When Al-substituting Sn at the [001] symmetric tilt Σ5 (310) grain boundary in CsCl-type RuAl (on an Al site at a distance of 2.0 Å from the grain boundary plane, 1 solute atom per 0.84 nm² of boundary) is calculated with r2SCAN (remark: not checked against measurements), the segregation energy from a substitutional site in bulk RuAl (negative if bound) is -0.05 eV.
We ran r2SCAN on P substituting for Al at the metastable form of the coincidence interface of RuAl(110) with O-terminated α-quartz SiO2(0001) (substituting on the most open Al site, one solute atom per 1.26 nm², matched at 10:6 surface cells, rotated by 0°, SiO2 strained by 1.1% and -1%) (remark: not checked against measurements; an idealized interface, with no sites tried inside the SiO2; the partner has distorted; the clean interface may be only metastable; may not be fully relaxed; the host has moments that may be an artifact; the interface was relaxed in a higher electronic state) and found that its segregation energy from a substitutional site in bulk RuAl (negative if bound) is -0.06 eV.
When Cl occupying Al sites at the coincidence-lattice interface of RuAl(110) against Ti-terminated TiN(111) (one solute atom per 1.64 nm², with TiN strained 1.7% and -1.2% to fit a 13:21 surface-cell match at 11.3° rotation) is calculated with RPBE (remark: not checked against measurements; an idealized interface, with no sites tried inside the TiN), the segregation energy from a substitutional site in bulk RuAl (negative if bound) (most stable site) is -1.42 eV.
We ran PBEsol on P substituting for Al at the RuAl(110)/Si-terminated 3C-SiC(111) coincidence interface (one solute atom per 1.64 nm², with SiC strained 0.8% and -1.3% to fit a 13:20 surface-cell match at 16.1° rotation) (remark: not checked against measurements; an idealized interface, with no sites tried inside the SiC) and found that its segregation energy from a substitutional site in bulk RuAl (negative if bound) (most stable site) is -0.46 eV.